Q: What does r2SCAN meta-GGA give for the Σ99 (771)[1-10] symmetric tilt grain boundary in fcc Al?
A: The nearest-neighbor Al-Al distance (shortest) is 2.59 Å.

Task: estimate the r2SCAN meta-GGA result for RuAl (Pm-3m) (in biaxial tension in (111), equal strains in the plane, free along its normal) (remark: run without spin, though a magnetic state lies lower at the highest stress; past the first instability in r2SCAN).
Answer: shortest interatomic distance d(Al–Al) at the highest stress for pairs that were neighbours before straining 3.33 Å and longest Al–Al bond length at peak stress (bonds as defined in the unstrained crystal) 3.33 Å